ωB97M-V//ωB97X-D3(BJ) predicts that the gas-phase EI fragmentation pathway SnFI₃ + e⁻ → SnI₃ + F⁺ + 2e⁻ (remark: not checked against measurements) has a thermodynamic threshold energy at 0 K of 21.90 eV.
PBEsol + a wind-force scattering model predicts that the exchange of a solute Ir atom with a neighboring Nb vacancy in cubic Nb (#229) (d = 2.86 Å, Δ(x, y, z) = (0.5, 0.5, 0.5) in fractional coordinates) (remark: the same calculation in r2SCAN missed its lab check; its sign is often wrong in transition metals) has a K (= Z*w·ρ, j ∥ jump direction, negative along the electron flow) of 71 μΩ cm.
DD-r2SCAN predicts that the V_Zn defect in monoclinic InGaZnO₄ (#10) (cation-ordered structure, total magnetic moment 1 μB for q = -1 and 0 μB for q = -2) (remark: one charge is never the lowest (negative U); such values missed their lab check) has a 0 K emission peak width (FWHM) for capture of a CBM electron by the -1 charge state of 0.53 eV.
RPBE on rescaled r2SCAN geometries predicts that a free-standing 0.95 nm thick (110) film of Ir (Fm-3m) (7 atomic layers) (remark: this method missed its lab check on elements' work functions) has a workfunction ϕ of 4.88 eV.
DFT-r2SCAN gives O-site vacancy in 1:2 Ga:Zn amorphous oxide (cation atomic ratio) (mean over sites, EF = Ec, versus ½O₂) (remark: a learned potential made the glass; not checked against measurements) a defect formation energy, q = +2 of 3.82 eV and a defect formation energy, q = 0 of 3.82 eV.
DFT-r2SCAN gives Ir_i in amorphous HfO₂ (net charge -1, mean of per-cell minimum-energy sites) (remark: a learned potential made the glass) a Bader charge of Ir of -0.41 e and a total magnetic moment of 0 μ_B.
r2SCAN on HSE06 geometries predicts that the Si_Hf–C_O pair in m-HfO₂ (charge +3, spin 1/2, on the O site with 3 Hf at a mean 2.08 Å, about C1 symmetry, nucleus: C with 2 O at 1.33 to 1.38 Å, 1 Si at 1.84 Å and 1 Hf at 2.71 Å, part of the defect and with the most spin) (remark: in a test radical the isotropic part was over 25% off the all-electron value) has an isotropic ¹³C hyperfine coupling constant of 163 MHz and a ¹³C anisotropic hyperfine parameter b (A∥ = a + 2b) of 57.4 MHz.
r2SCAN + T-matrix and Boltzmann transport predicts that the Sr_C defect in 3C-SiC (+4 charge state, 1 × 10²⁰ defects per cm³, excluding phonon scattering by free carriers) (remark: this method missed its lab check on dopants that give free carriers; the defect's scattering is probably a little low; rough, as an atom is too loosely held to be harmonic) has a phonon thermal conductivity degradation (T = 300 K) of 68 % and an excess thermal resistivity at 300 K of 4.3 m K/kW.
DD-r2SCAN predicts that the Oᵢ–C_Si pair in α-quartz SiO₂ (#154) (lowest-energy structure taken separately for each charge) (remark: the supercell may bias an open shell's anisotropy; not checked against measurements) has a change in formation energy per unit tensile biaxial strain in the (001) plane for charge state +1 with the Fermi level at the valence band maximum of 27 meV/%, a rate of change of the formation energy with uniaxial-stress tensile strain along [100], q = +1, Fermi energy at the valence band edge, lowest value over orientations of -20 meV/% and a max ∂E_form/∂ε for [100] uniaxial stress, tension positive, maximum taken over orientations, charge state q = +1, εF = VBM of 69 meV/%.
r2SCAN + T-matrix and Boltzmann transport gives the Oᵢ defect in w-AlN (-2 charge state, 1 × 10²⁰ defects per cm³, excluding phonon scattering by free carriers) (remark: this method missed its lab check on dopants that give free carriers; the defect's scattering is probably a little low) a mean phonon scattering rate at 2 THz due solely to defect-induced IFC changes of 2.2 ns⁻¹, a mean phonon scattering rate at 3 THz due solely to defect-induced IFC changes of 15 ns⁻¹, a mean phonon scattering rate at 4 THz due solely to defect-induced IFC changes of 76 ns⁻¹, a mean phonon scattering rate at 6 THz due solely to defect-induced IFC changes of 170 ns⁻¹, a mean phonon scattering rate at 8 THz due solely to defect-induced IFC changes of 140 ns⁻¹ and a mean phonon scattering rate at 12 THz due solely to defect-induced IFC changes of 130 ns⁻¹.
ωB97M-V//ωB97X-D3(BJ) predicts that formation of the H⁺ fragment ion from gaseous SnH₂(AsH₃)⁺ by neutral loss of SnH(AsH₃) (remark: not checked against measurements) has a 0 K dissociation energy of 8.65 eV.
RPBE ΔSCF on r2SCAN+rVV10 geometries gives an O atom (in C8H10ORu; bonded to C, and to Ru of the surface) of reacted RuCpEt(CO)2 (split into C8H10ORu (on Ru) and CO (on Ru)) on bare Ru(0001) surface (adsorption density 0.99 nm⁻²) (remark: its lab check passed, but had no case like this; other products may be lower) an O 1s BE (vs. EF, one-point calibration to experiment) of 531.34 eV.
RPBE ΔSCF on r2SCAN+rVV10 geometries gives an O atom (bonded to C and As; one of 3 alike) of gaseous triethoxyarsine (As(OEt)3) (isolated gas-phase molecule) (remark: its lab check passed, but lacked some of these elements) an O 1s ionization potential (IP, relative to vacuum, aligned to one experimental line) of 537.21 eV and an O 1s core-level shift with respect to O bound to 2 H atoms in gaseous H₂O of -2.69 eV.
r2SCAN+rVV10 predicts that GaMe3 adsorbed on bare hexagonal La2O3(0001) (coverage 0.83 per nm², intact) has a net QTAIM charge of the adsorbate of -0.11 e and a change in vacuum level on adsorption of 0.30 eV.
DFT-r2SCAN gives the Σ43 (556)[1-10] symmetric tilt grain boundary in bcc Ta (remark: not checked against measurements; a lower structure may exist; may depend on the cell's size) an ideal work of separation referenced to relaxed pristine surfaces of 4.58 J/m2.
HSE06 on r2SCAN geometries gives an O atom (bonded to 2 In, 1 Ga and 1 Zn at 1.92 to 2.30 Å) in a-InGaZnO (In:Ga:Zn = 4:2:3) (quenched sample no. 4, free of defects) (remark: such values missed their lab check; a learned potential made the glass) a ¹⁷O quadrupolar coupling constant C_Q of 2.05 MHz.
r2SCAN + harmonic transition-state theory predicts that a Ga DB backed by three N atoms near the interface of SiO₂ with the polar faces of GaN (0.7 Å into the GaN from interface 1, the Ga face, (0001), of GaN against SiO2, total charge 0, reaction: Ga-H + H′2 → Ga-H′ + HH′) (remark: one path at one site in one model; an end point may not be fully relaxed; more than one step, with one saddle converged; only H's modes are counted, with one too many at the saddle; no tunnelling; not checked against measurements) has a forward H/D kinetic isotope effect at 125 °C of 1.4 and a forward H/D kinetic isotope effect at 400 °C of 1.2.
r2SCAN+SOC gives L10 MgIn (remark: not checked against measurements) a ballistic conductance per unit area across the (001) plane of 0.838 ×10¹⁵ S/m², a ballistic conductance per unit area across the (100) plane of 0.888 ×10¹⁵ S/m², a ballistic conductance per unit area across the (110) plane of 0.973 ×10¹⁵ S/m², a ballistic conductance per unit area across the (101) plane of 0.878 ×10¹⁵ S/m², a ballistic conductance per unit area across the (111) plane of 0.963 ×10¹⁵ S/m² and an orientation-averaged ballistic conductance per unit area of 0.914 ×10¹⁵ S/m².
DFT-r2SCAN predicts that titanium adsorption system on bcc molybdenum (100) with one adsorbed atom per cell (periodic surface cell of 159 Å²) (remark: the bare face reconstructs in this cell) has a mean Mo-Ti bond length between added atoms and substrate of 2.67 Å.
transition-state theory on optB88-vdW//r2SCAN+rVV10 gives the reaction [C2H5O]* + Mo(cht)(CO)3 → [C2H5O]Mo(cht)(CO)2* + CO (Mo(cht)(CO)3 = tricarbonyl(cycloheptatriene)molybdenum) at a full inhibitor layer of ethanol (bound by EtOH + OH* → C2H5O* + H2O; 5.4 per nm²) on a-Al₂O₃ slab with 7.2 surface OH per nm² (supercell area 1.11 nm², p_gas = 10 Pa) (remark: not checked against measurements; a spectator ligand has slipped on or left its metal; an unconfirmed saddle; one patch of a glass that a learned potential made; the slab has a lower form; with estimated vibrations) an Arrhenius Ea of the reaction from the adsorbed state at 250 °C of 2.46 eV, a log10(k/s⁻¹) from the adsorbed state at 250 °C of -11.8, a log10 of the rate constant of the reverse reaction in s⁻¹ at 250 °C of 7.3 and a log10 of the reactive sticking probability at 250 °C of -22.6.
DFT-HSE06 gives the Pᵢ defect in monoclinic ZrO₂ (remark: a lower state may be missing; an unsure finite-size correction; the host's gap may be too narrow; this method missed its lab check) a (5+/3+) defect level above the top of the valence band of 2.51 eV and a (5+/3+) defect level below the bottom of the conduction band of 2.76 eV.
r2SCAN+rVV10 predicts that a 4-atom Pd cluster on bare WC(0001), ending in W (unreacted with the surface) (remark: this method missed its lab check; a larger cell may hold a lower, longer shape) has an energy of the heaped or upright form less the flat-lying form of 2.09 eV.
r2SCAN+rVV10 predicts that the reaction ethanedithiol → S* + C2H4* + S* + H* + H* (in which further bonds part too; ethanedithiol = 1,2-ethanedithiol) on pristine W(110) (1.13 nm² surface unit cell) (remark: other bonds change too; the saddle covers only part of the step; the saddle may be that of another motion) has a Bader charge on the reacting W atom in the transition state of 0.14 e, a Bader charge on the reacting C atom in the transition state of -0.06 e and a Bader charge on the reacting S atom in the transition state of -0.27 e.
rev-vdW-DF2 gives the band of the symmetric Si-H stretch of SiH2 bonded to two Si (one mode per cell) at the reacting site after the step Si2H6(g) → Si2H5* + H* (at an adatom and the nearest rest atom (bare Si and bare Si)) on clean Si(111)-2×2 with adatoms (1.5 nm² cell) (remark: the product may have lower forms) a d_avg of the bonds involved in the stretching mode of 1.503 Å.